Computed values

r²SCAN+rVV10 gives the etch step SOCl2(g) → Cl (on 1 Ti) + SOCl (on 1 O and 1 Ti) (SOCl2 breaking its S-Cl bond) on bare (101) surface of anatase TiO2 (1.16 nm² slab model) a Cl-S distance at the transition state (a bond that the reaction breaks) of 2.61 Å.